1. K3NpF6 in P21/c: r²SCAN shifted to the HSE06 gap calculated onset above band gap 1.98 eV, onset of direct absorption at 10 per μm 4.85 eV, direct absorption at 589 nm 0.00 per μm, efficiency of an ideal solar cell 0.5 μm thick by direct absorption 1.1 %